TASK gives a gallium dangling bond back-bonded to three nitrogen atoms near the interface of Al₂O₃ with the (0001) surface of Al₀.₂₅Ga₀.₇₅N (0.8 Å from the Al₂O₃/Ga-face Al₀.₂₅Ga₀.₇₅N(0001) interface (interface 1), on the Al₀.₂₅Ga₀.₇₅N side) (remark: one site in one model; the same calculation in HSE06 failed its lab check on Si and SiC) a transition level above valence band of Al0.25Ga0.75N (+1/0) of 2.52 eV and a transition level above valence band of Al0.25Ga0.75N (0/-1) of 3.13 eV.